Calculated properties

PBE0-D3(BJ)/SMD//B3LYP-D4 predicts that the aqueous cleavage of the Si-Si bond of Si(OSiH3)(SiH3)2-SiH3 (a cluster model of silicon under its native oxide) by water (associative route in pure H₂O, 3 explicit waters in addition to the reactants) (remark: this method missed its lab check) has a Gibbs energy of the reactant complex relative to the separated reactants (25 °C) of 22.8 kJ/mol, a Gibbs energy of the first transition state relative to the separated reactants (Si-O forms and 2 H transfers, 25 °C) of 94.7 kJ/mol, a Gibbs energy of the first intermediate relative to the separated reactants (adduct, 25 °C) of 95.1 kJ/mol, a Gibbs energy of the second transition state relative to the separated reactants (Si-Si breaks, 25 °C) of 107.4 kJ/mol, a Gibbs energy of the second intermediate relative to the separated reactants (with the bond broken and a new group on the center, 25 °C) of 100.6 kJ/mol and a Gibbs energy of the product complex relative to the separated reactants (25 °C) of -49.8 kJ/mol.
r2SCAN-D4//ωB97X-D3(BJ) predicts that the gas-phase ion-pair formation e⁻ + Ti(NEt2) → Ti⁻ + NEt2⁺ (rearranged) + e⁻ (remark: not checked against measurements; a ground state's spin is unsure) has a thermochemical threshold energy at 0 K of 7.91 eV.
HSE06-D3(BJ)//r2SCAN+rVV10 gives the reaction Ge2H6(g) → GeH3* + GeH3* (dissociative adsorption) at the two atoms of one dimer (bare Ge and bare Ge) on pseudomorphic Si0.75Ge0.25(001)-2×1 on the Si lattice (−1.0% strain), with co-adsorbed H on sites surrounding the reaction site (lateral cell area of 2.36 nm²) (remark: r2SCAN+rVV10 missed its lab check on barriers; one random arrangement of the alloy) an activation barrier (from the adsorbed state) of 0.95 eV, a transition-state energy (relative to the separated reactants) of 0.24 eV and an overall barrier (largest rise from any state to a later one) of 0.95 eV.
HSE06+rVV10 on r2SCAN+rVV10 geometries predicts that free-standing monolayer 1H-MoS2 with one Re_Mo substitutional defect and one adsorbed K atom (adsorption configuration, supercell of 81 atoms excluding the adatom) has a highest filled level relative to the vacuum (on the atom's side) of -4.00 eV and a lowest empty level relative to the vacuum (on the atom's side) of -3.19 eV.
r2SCAN+rVV10 predicts that N2H4 on low-cristobalite SiO2(101) with OSiMe3 and OH densities of 2.4 and 2.4 per nm², respectively (0.61 intact molecules per nm²) (remark: one of several forms of this termination) has a shortest hydrogen bond (O-H···N, from the surface's H to the acceptor) of 1.64 Å, a largest change in N-N bond length on adsorption of 0.007 Å and a largest change in N-H bond length on adsorption of 0.004 Å.
r2SCAN + T-matrix and Boltzmann transport predicts that Mn on the Si site in 3C-SiC (charge state +1, 2 unpaired electrons, free-carrier scattering neglected, defect concentration 1 × 10²⁰ cm⁻³) (remark: this method missed its lab check on dopants that give free carriers; the defect's scattering is probably a little low; leaves out scattering by the defect's spin or reorientation; may not be converged in the phonon mesh) has a lattice thermal conductivity at 300 K (with only the defect's force-constant change) of 375 W/(m K).
B2GP-PLYP-D3(BJ)//ωB97X-D3(BJ) predicts that the gas-phase dissociative ionization e⁻ + AlMe3(py) → AlMe2(py) + CH3⁺ + 2 e⁻ (py: pyridine) (remark: not checked against measurements) has a thermochemical threshold energy at 0 K of 12.95 eV.
r2SCAN predicts that tantalum interstitial at the Lomer edge dislocation in cubic Si (Fd-3m) (Burgers vector 1/2⟨110⟩, line along ⟨110⟩, glide plane (001), core structure: 5/7 ring, one defect per 15.4 Å of line) (remark: the crystal between the cell's cores is strongly sheared) has a distance from Ta to its nearest atom (at the core, charge -1) of 2.44 Å, a Löwdin charge of Ta (at the core, charge -1) of 0.29 e, a distance of its best site from the core's centre (charge -1) of 4.6 Å and an excess Voronoi volume of its best site in the clean core (charge -1) of 3.7 %.
r2SCAN gives the cation-plane coherent twin interface on (111) in cubic ScN (Fm-3m) an expansion normal to the fault of 0.091 Å.
HSE06 on r2SCAN+rVV10 geometries predicts that the antipolar Pbca phase of ZrO2 with Mg substituted on 3.12% of the cation sites and 1.56% of the O sites vacant for charge compensation (epitaxial constraint: polar phase (111), biaxial strain 0%, orientation of lowest energy for this phase, 1 SQS, Zr31MgO63) (remark: not checked against measurements) has an energy relative to the polar Pca21 film of -2.8 meV per formula unit.
r2SCAN+rVV10 predicts that a wurtzite ZnO(0001) capacitor with Ru(0001) electrodes under short-circuit boundary conditions (8 cation planes thick, hcp Ru strained to fit the film, abrupt single-domain model, at the interface that the polarization points away from) (remark: not checked against measurements) has a distance from the film's outermost cations to the electrode's first plane of 2.73 Å, a buckling of the electrode's first plane of 0.10 Å, a Bader charge of the nearer half of the electrode of 2.92 e/nm², a mean Bader charge of the film's outermost O of -1.20 e and a greatest height of the film's O beyond its outermost cations of 0.66 Å.
PBEsol on r2SCAN+rVV10 geometries gives a proton bound to O at the 180° domain wall on (100) in tetragonal PbTiO3 (strained to match SrTiO3 in a and b, defect carrying charge +1 at (0.5, 0, 0.5) in units of the non-polar parent's lattice vectors, sheet density of one defect per 65 Å² of wall, wall translated with a flat profile) (remark: not checked against measurements; uncorrected for its images' field, which can attract the wall) a barrier for the wall to step through the defect (easier direction) of 0.428 eV, a barrier for the wall to step through the defect (harder direction) of 0.428 eV, a highest overall climb for the wall to pass the defect (easier direction) of 0.548 eV and a highest overall climb for the wall to pass the defect (harder direction) of 0.548 eV.
scalar-relativistic r2SCAN gives an isolated neutral Al–Mn atom pair (lowest electronic state found, unrestricted calculation) a net number of unpaired spins (1.1 Å apart) of 2, a net number of unpaired spins (1.2 Å apart) of 4, a net number of unpaired spins (1.3 Å apart) of 4, a net number of unpaired spins (1.4 Å apart) of 4 and a net number of unpaired spins (1.5 Å apart) of 4.
transition-state theory on optB88-vdW//r2SCAN+rVV10 gives the reaction Mo(NMe2)4 → C8H23MoN4* + H* (by C-H scission; Mo(NMe2)4 = tetrakis(dimethylamido)molybdenum) on pristine Ru(0001) (1.01 nm² surface unit cell, gas-phase pressure of 10 Pa) (remark: r2SCAN+rVV10 missed its lab check on sticking probabilities; crowded by its periodic images) a log10 of the net rate per site in s⁻¹, ignoring competing reactions (150 °C) of 4.2, a log10 of the net rate per site in s⁻¹, ignoring competing reactions (250 °C) of 4.1, a log10 of the net rate per site in s⁻¹, ignoring competing reactions (350 °C) of 4.1 and a log10 of the net rate per site in s⁻¹, ignoring competing reactions (450 °C) of 4.1.
r2SCAN gives cubic CoSi2 (Fm-3m) (CaF2-type, under uniaxial tensile stress along [210]) (remark: past the first instability in r2SCAN) a volume change (at 12.5% tensile strain) of 4.6 %, a volume change (at 15% tensile strain) of 5.7 %, a volume change (at 17.5% tensile strain) of 6.7 %, a volume change (at 20% tensile strain) of 8.0 %, a volume change (at 22.5% tensile strain) of 9.4 % and a volume change (at 25% tensile strain) of 10.7 %.
RPBE//rev-vdW-DF2 gives Hf(HCl)(NH) on the mixed hafnium/nitrogen-terminated HfN (100) surface (remark: the same calculation in rev-vdW-DF2 missed its lab check; the program warned about an electronic state; some starts fell apart, so it may be short-lived) a formation energy (against Hf(s), HCl(g), NH3(g) and H2(g)) of 0.85 eV.
LAK gives La on Zr's site in a stack of monoclinic ZrO2(010) between TiN(001) electrodes with 5.5 more O per nm² (interface 1, m-ZrO2 side, 5.9 Å from the electrode's surface plane, site bonded to 7 O, 9.2×10¹³ /cm²) (remark: one site in one model) a charge state at the electrode's Fermi level of -1 e, a number of Bader electrons that the electrode gains from the defect of -0.30 and a Bader charge of the La atom of 2.17 e.
rev-vdW-DF2 predicts that splitting of chemisorbed CCCCC into adsorbed CCCC and adsorbed C on C54-TiSi2(111) terminated by Si (remark: not checked against measurements; the surface itself rearranges) has a reaction energy (each species adsorbed separately) of 0.43 eV.
PBEsol predicts that Mg-doped rutile TiO2 with 1 Mg replacing Ti and 1 O vacancy per 12 formula units (lowest arrangement found, stress-free, space group Pm, the ideal rutile cell's axes a ≤ b, single domain at 0 K and fixed strain) (remark: the same calculation in r2SCAN+rVV10 missed its lab check; seems to include a switch that may be irreversible; the cell is polar, so this may be a frozen ferroelectric's response; undoped rutile TiO2 comes out much too soft) has a permittivity between fields of ±1 MV/cm (along c) of 273, a polarization induced by 1 MV/cm (along c, in the stiffer sense) of 13.33 μC/cm², an energy density stored at 1 MV/cm (along c, in the stiffer sense) of 5.32 J/cm³, a polarization induced by 1 MV/cm (along c, in the softer sense) of 34.90 μC/cm² and an energy density stored at 1 MV/cm (along c, in the softer sense) of 13.38 J/cm³.
rev-vdW-DF2 predicts that solid Al(CH2SiMe3)3 (CH2SiMe3 has SMILES C[Si](C)(C)[CH2-]) (molecular crystal, space group P-1, Z = 2 in the primitive cell, hypothetical structure based on the In analogue) has a density of 1.073 g/cm³.
HSE06 gives a near-interface H_i at the GaN(0001)/Al2O3 interface (depth 2.0 Å in amorphous Al2O3 from interface 2 (N-polar (000-1) GaN/a-Al2O3), q = +1: bonded to 1 O, q = -1: bonded to 2 Al) (remark: one site in one model; its depth differs with its charge) a net spin moment (charge state -1) of 0.00 μB, a length of the H atom's shortest bond, to Al (charge state -1) of 1.661 Å and an intrinsic atomic orbital (IAO) charge of the H atom (charge state -1) of -0.29 e.
rev-vdW-DF2 gives the reaction RhCl* + H* → Rh* + HCl* on Al/Rh-terminated RhAl(110) (remark: this method puts whole depositions too far uphill) a reaction energy (each species adsorbed separately) of 1.43 eV.
harmonic transition-state theory on r2SCAN+rVV10//rev-vdW-DF2 gives adsorbed SiCH3 + adsorbed H → adsorbed CH4 + adsorbed Si over Cu(111) (remark: the same calculation in rev-vdW-DF2 missed its lab check on barriers; only an estimate, as no saddle converged) a log10 of the forward rate constant in s⁻¹ (200 °C, per site at unit coverages) of -8.9, a log10 of the forward rate constant in s⁻¹ (300 °C, per site at unit coverages) of -5.2, a log10 of the forward rate constant in s⁻¹ (400 °C, per site at unit coverages) of -2.6 and a log10 of the backward rate constant in s⁻¹ (300 °C, per site at unit coverages) of -1.2.
r2SCAN+rVV10 gives pseudomorphic Fe on Au(100) a biaxial misfit strain (positive if stretched) (against its own bcc (100)) of 1.6 %.
r2SCAN+rVV10//rev-vdW-DF2 gives the surface reaction MoF6(ads) + BH2(ads) → MoF5(ads) + BH2F(ads) on Mo(110) (remark: this method puts whole depositions too far uphill; an adsorbed state has a lower form, perhaps behind a barrier) a reaction energy (each species adsorbed separately) of -1.52 eV.
TASK gives aluminum on the indium site with added hydrogen near the interface of a-HfO2 on a-In2O3 (3.0 Å deep in a-In2O3, measured from interface 1) (remark: one site in one model; a metastable level in HSE06; the glass itself may hold the carrier; the same calculation in HSE06 missed its lab check) a transition level above valence band of amorphous In2O3 (+3/+2) of 1.06 eV.
LAK ΔSCF on r2SCAN geometries predicts that an O atom (bonded to 3 Hf at 2.09 to 2.19 Å and 1 Pt at 2.14 Å; 1.9 Å into the amorphous HfO2 from the electrode's outer plane) in a stack of amorphous HfO2 between Pt(111) electrodes (remark: atoms' shifts narrowly missed their lab check; one small model of the interface; the stack has a lower, rebuilt form; the oxide's binding energies are probably too high) has a core-level O 1s binding energy (from the Fermi level, calibrated to one measured line) of 529.61 eV.
PBEsol ΔSCF on r2SCAN+rVV10 geometries gives an N atom (in C4H13NSi2; bonded to H and 2 Si, and to Ir of the surface) of reacted SiMe3(NHSiMe3) (split into C4H13NSi2 (on Ir) and 2 × CH3 (on Ir)) on bare Ir(111) surface (adsorbate coverage of 0.98 per nm²) (remark: not checked against measurements; other products may be lower) a core-level N 1s binding-energy shift (relative to N bonded to H and 2 Si in gaseous SiMe3(NHSiMe3), after adding the adsorbate-free surface's work function) of 0.60 eV.
r2SCAN ΔSCF gives a Zn atom (neighbours O at 1.91, 1.92, 1.96 and 1.97 Å; nearest metal Ga at 2.83 Å) in underdense amorphous InGaZnO4 of density 5.53 g/cm³ (pristine structure from quench run 1) (remark: not checked against measurements; a learned potential made the glass) a core-level Zn 2p binding-energy shift (relative to its element's mean in the defect-free film) of -0.28 eV.
r2SCAN on r2SCAN+rVV10 geometries predicts that the reaction Hf-O + NH3 → Hf-NH2 + H-O of one molecule with one Hf-O bond in amorphous HfO2 (at one 2.25 Å bond picked as typical, with the attacked Hf bonded to 6 O, and the leaving O to 3 Hf at angles of 106° and 140° to the bond) (remark: not checked against measurements; a learned potential made the glass; other bonds change too; the search is unsure in glasses with a metal) has an energy of the molecule beside the bond before it reacts (relative to the free gas and the empty glass) of 0.99 eV.
HSE06 (relaxed in HSE06) predicts that an interstitial O2 molecule in a-InZnO with In:Zn = 2:1 (at a site beside a void where it rests at charge 0 as a triplet O2 molecule, with O bonded to no metal, and O bonded to Zn at 2.27 Å, Zn at 2.45 Å) (remark: a learned potential made the glass; not checked against measurements, and a related check on crystals missed; one site in one model) has a transition level below conduction band (0/-2) of 0.29 eV, a transition level below conduction band (0/-1) of 0.30 eV and a transition level below conduction band (-1/-2) of 0.28 eV.
rev-vdW-DF2 predicts that W vacancy in freestanding monolayer 2H-WTe2 (remark: such values missed their lab check) has a transition level above valence band (-1/-2) of 1.41 eV, a transition level below conduction band (-1/-2) of -0.31 eV and a transition level relative to the vacuum level (-1/-2) of -3.49 eV.